Computed values

Formula, Symmetry, Method, Mass enhancement by the Gutzwiller approximation
ordered PrMn2Ge0.25Si0.75C, #25, r²SCAN+Gutzwiller, 1.20